[Meep, on r2SCAN+rVV10 with the gap of HSE06] K2MgTe2 (space group Ibam, No. 72): wire-grid polarizer extinction ratio at 248 nm = 41.2 dB, transmission of the wire grid at 248 nm = 36 %
[Meep, on r2SCAN with the gap of HSE06] tetragonal scheelite bismuth vanadate (space group I4_1/a, No. 88): wire-grid polarizer extinction ratio at 248 nm = 29.0 dB, transmission of the wire grid at 248 nm = 43 %
[Meep, on r2SCAN] W5Al3 (space group P4/mmm, No. 123): wire-grid polarizer extinction ratio at 248 nm = 33.6 dB, transmission of the wire grid at 248 nm = 48 %
[Meep, on r2SCAN] lanthanum nickel borocarbide (LaNi2B2C) (space group I4/mmm, No. 139): wire-grid polarizer extinction ratio at 248 nm = 24.0 dB, transmission of the wire grid at 248 nm = 45 %